Q: What does r2SCAN+rVV10 give for YBiSe3 [P21/m]?
A: The centroid of the Y-projected phonon DOS is 140 cm⁻¹, the centroid of the Bi-projected phonon DOS is 75 cm⁻¹ and the centroid of the Se-projected phonon DOS is 128 cm⁻¹.

Task: estimate the r2SCAN+rVV10 result for monoclinic calcium scandium selenide (CaSc2Se4) [P2/m].
Answer: centroid of the Ca-projected phonon DOS 178 cm⁻¹, centroid of the Sc-projected phonon DOS 202 cm⁻¹ and centroid of the Se-projected phonon DOS 141 cm⁻¹

Task: estimate the r2SCAN meta-GGA result for monoclinic calcium palladium silicide (CaPdSi) [P2_1/c].
Answer: centroid of the Ca-projected phonon DOS 173 cm⁻¹, centroid of the Pd-projected phonon DOS 119 cm⁻¹ and centroid of the Si-projected phonon DOS 262 cm⁻¹

Task: estimate the r2SCAN+rVV10 result for tetragonal SnSe2 (stannic selenide) [I-42d].
Answer: centroid of the Sn-projected phonon DOS 142 cm⁻¹ and centroid of the Se-projected phonon DOS 131 cm⁻¹

Task: estimate the r2SCAN+rVV10 result for tetragonal zinc manganese telluride (Zn4MnTe5) [I-4].
Answer: centroid of the Zn-projected phonon DOS 138 cm⁻¹, centroid of the Mn-projected phonon DOS 161 cm⁻¹ and centroid of the Te-projected phonon DOS 114 cm⁻¹

Task: estimate the r2SCAN+U result for cubic Ni2SiO4 (dinickel orthosilicate) [Fd-3m].
Answer: centroid of the Ni-projected phonon DOS 237 cm⁻¹, centroid of the Si-projected phonon DOS 563 cm⁻¹ and centroid of the O-projected phonon DOS 511 cm⁻¹

Q: What does r2SCAN meta-GGA give for orthorhombic sodium magnesium iron hydride (Na2Mg2FeH8) [Pbam]?
A: The centroid of the Na-projected phonon DOS is 159 cm⁻¹, the centroid of the Mg-projected phonon DOS is 255 cm⁻¹, the centroid of the Fe-projected phonon DOS is 265 cm⁻¹ and the centroid of the H-projected phonon DOS is 1056 cm⁻¹.

Task: estimate the r2SCAN meta-GGA result for hexagonal samarium manganese aluminum sulfide (Sm3MnAlS7) [P6_3].
Answer: centroid of the Sm-projected phonon DOS 103 cm⁻¹, centroid of the Mn-projected phonon DOS 147 cm⁻¹, centroid of the Al-projected phonon DOS 339 cm⁻¹ and centroid of the S-projected phonon DOS 238 cm⁻¹